Calculated properties

cubic cesium manganese chloride (#221), (001) plane strained biaxially by +3%, remaining dimensions unchanged / HLE17 / maximum local spin moment: 4.604 Bohr magnetons
tetragonal IrCu7 (#123), +3.6% [100]/[001] shear strain / PET-OMat-S (machine-learned potential) / energy difference ΔE with respect to the unstrained lattice: 4.433 meV per atom / stress in shear: 3.239 GPa
trigonal Sc3AgZn2 (#164) / DFT (LDA) / near-Fermi-level density of states (DOS, window half-width ≈ 0.2 eV): 0.971 states/eV per atom
tetragonal Co2NiPd (#129) / PET-OMat-S (machine-learned potential) / volume per atom: 12.0 Å3/atom
orthorhombic MnFe6Pt (#25), lattice parameters set to MnFe6Ni values / DFT-r2SCAN / mean nearest-neighbor separation: 2.442 angstrom / average nearest-neighbor distance at the 8-coordinate Pt site: 2.531 angstrom
Fe6AlSn (P4/mmm) / OFR2 / net spin moment: 1.59 μ_B/atom
rhombohedral ordered YP0.8Sb0.2 (#166), -3% (10-10) biaxial strain / DFT-r2SCAN / out-of-plane strain ε⊥ for the (10-10) orientation: 2.155 %
tetragonal Hf5Pd3 (#123) / BEEF-vdW / volume per atom: 19.4 Å3/atom
trigonal ordered ZnS0.5Se0.5 (#156) / SevenNet-l3i5 (machine-learned potential) / B0: 62 GPa
1T-Nb2CS2 (P-3m1) / optB86b-vdW / theoretical Eg: 0.00 eV; vs experiment: Nb2CS2 (MXene): band gap = 0 eV (a metal, no gap)
cubic TiTaFeCo (#216) / EAM (force field) / B0: 162 GPa
tetragonal FeSi5 (#140) / r²SCAN+rVV10 / near-Fermi-level density of states (DOS, window half-width ≈ 0.4 eV): 0.449 states/eV per atom
orthorhombic V5CrMn6 (#71) / MACE-MPA-0 (machine-learned potential) / volume per atom: 11.9 Å3/atom
monoclinic SnGeTe3 (#14) / r²SCAN+rVV10 / electron band mass: 0.31 m_e
rhombohedral Ga4AlN2As3 (#160) / DFT (LDA) / volume per atom: 17.5 Å3/atom
orthorhombic Sc2AgLi (#63), lattice parameters set to Sc2AgZn values / DFT-PBEsol / near-Fermi-level density of states (DOS, window half-width ≈ 0.2 eV): 1.033 states/eV per atom
half-Heusler TiPtGe, +2.4% (110) biaxial strain / TASK / theoretical Eg: 0.94 eV
orthorhombic TiSn3O8 (#71) / DFT-HSE06 / length of lattice vector a: 6.276 angstrom / unit-cell parameter b: 6.660 angstrom / c-axis lattice parameter: 6.675 angstrom / density: 6.333 g/cm^3 / mean nearest-neighbor separation: 1.998 angstrom / shortest Ti–X distance (X in the first shell): 1.964 angstrom
BaZnSb2 (P4/nmm), +2.4% biaxial strain in the (001) plane / rev-vdW-DF2 / volume per atom: 31.7 Å3/atom
cubic ZrTa3C4 (#221) / DFT (LDA) / near-Fermi-level density of states (DOS, window half-width ≈ 0.2 eV): 0.294 states/eV per atom
tetragonal PtRhNiAl3 (#99), uniaxial strain ε = +2.4% along [110] / HISS+SOC / near-Fermi-level density of states (DOS, window half-width ≈ 0.2 eV): 0.237 states/eV per atom / energy difference ΔE with respect to the unstrained lattice: 5.612 meV per atom / uniaxial stress (tension positive): 5.513 GPa
trigonal W2MoSe4Te2 (#156), -0.75% (0001) biaxial strain / SevenNet-0+D3(BJ) (machine-learned potential) / energy difference ΔE with respect to the unstrained lattice: 1.524 meV per atom / mean in-plane stress (negative in compression): -1.506 GPa
tetragonal Mg6CdAl (#123) / SevenNet-l3i5 (machine-learned potential) / B0: 42 GPa
orthorhombic TiHf5NiPt (#25) / optB86b-vdW / near-Fermi-level density of states (DOS, window half-width ≈ 0.2 eV): 1.196 states/eV per atom
monoclinic ordered Mg2Si0.75Ge0.25O4 (#6) / SevenNet-l3i5 (machine-learned potential) / E_f: -2.69 eV/atom
Ba2HfS4 (Pbam) / GLLB-SC / hole effective mass (harmonic mean over directions): 0.730 m_e
HfAsO4F (C2/m) / DFT-PBEsol / E_f: -2.50 eV/atom
rhombohedral KBrF2 (#166) / DFT-PBEsol / lowest optical phonon frequency at Γ (imaginary shown as negative): 96.35 1/cm
triclinic CH3N3O2Se (#2), at 8 gigapascals / HSE06+D3(BJ) / theoretical Eg: 4.81 eV
Cd2HgZn2Te5 (I-4m2) / DFT-PBEsol / lowest optical phonon frequency at Γ (imaginary shown as negative): 23.88 1/cm
cubic TaCoCu4 (#216) / DFT-r2SCAN / near-Fermi-level density of states (DOS, window half-width ≈ 0.2 eV): 0.359 states/eV per atom
trigonal Gd2CN2O2 (#164), -0.75% (0001) biaxial strain / MS1 / net spin moment: 2.00 μ_B/atom